First-principles data

Calculations on a sheet of 4H-tin disulfide in P6$_3$mc, no. 186 (3-layer-thick film) with PBEsol+D3(BJ) (remark: doubtful) yield an electron affinity χ of 5.33 eV. Experimentally, SnS2 (P-3m1) has an electron affinity of 4.16 eV (single crystal, 300 K, slight surface contamination, possible band bending, XPS and IPES).
Calculations on the (001) surface of rock salt lithium hydride (thickness t = 22.1 Å) with rSCAN yield an electron affinity χ of 1.56 eV.
Calculations on the (100) surface of monoclinic magnesium zinc oxide (Mg$_4$Zn$_3$O$_7$) in C2/m, no. 12 (thickness t = 9.5 Å) with DFT (PBE) yield an electron affinity χ of 2.85 eV.
Calculations on an ultrathin sheet of trigonal ScAlSe3 in P3m1 (1-layer-thick film) with rev-vdW-DF2 (remark: doubtful) yield an electron affinity χ of 3.56 eV.